We ran rev-vdW-DF2 on Rh(211)-adsorbed Rh(CF3C(O)CC(CF3)O)(CO)2 and found that its Rh–O bond length in the adsorbate is 2.18 angstrom and its maximum C-F bond length within the adsorbate is 1.36 angstrom.